Simulation summary

crystal; case; method; remark; neutral F removal energy at frozen geometry [eV]
F-modified Si(100) (13.5 F atoms/nm² added to the clean p(2×2) buckled-dimer surface); recoil ejection of F from the surface, F knocked outward at 0° to the surface normal, no atom higher, 1 F-Si bond to the substrate, 1.18 nm² supercell at 0 K; HSE06 on r2SCAN geometries; the same calculation in r2SCAN missed its lab check on differences between elements' cohesive energies; 5.63